Computed values

AlN(0001) surface with three F atoms per four surface Al atoms, surface Al atom (bonded to 3 N, and to C of the adsorbate; 1.6 Å below the adsorbate-free surface's top heavy atom) beside reacted InMe3 (split into C2H6In (on Al and F) and CH3 (on Al)), at a coverage of 1.00/nm²
functional: r2SCAN ΔSCF on r2SCAN+rVV10 geometries
remark: its lab check passed, but had no case like this; the slab has an unscreened polarization field; the slab's own field lowers the top's lines by roughly 0.55 eV against the substrate's; its calibration, in a metal, may not carry over; other products may be lower
Al 2p3/2 core-level binding energy (CLBE, from the surface's pre-adsorption vacuum level, aligned to one measured peak): 79.14 eV

a 2-atom In cluster on α-cristobalite SiO2(101) with 2.4 OSiMe3 and 2.4 OH per nm², lowest form found, unreacted with the surface
functional: r2SCAN+rVV10
remark: this method missed its lab check; an atom lies within the surface; may include a change of the surface itself; includes the cost of raising sunken adatoms to the surface; the flat form isn't level
island binding energy per atom with respect to well-separated adatoms (> 0 if bound): 0.31 eV
binding energy of one atom to the rest of the adsorbed cluster, relative to an isolated adatom (positive if bound): 0.63 eV